Calculated properties

DD-RSH-CAM run on CdTe, Ru_Cd finished: nearest-neighbor Ru-Te distance (charge state +2) = 2.52 Å, ruthenium displacement from the lattice site in the +2 charge state = 0.08 Å, nearest-neighbor Ru-Te distance (charge state +1) = 2.71 Å, ruthenium displacement from the lattice site in the +1 charge state = 0.03 Å, nearest-neighbor Ru-Te distance (charge state 0) = 2.75 Å, ruthenium displacement from the lattice site in the 0 charge state = 0.03 Å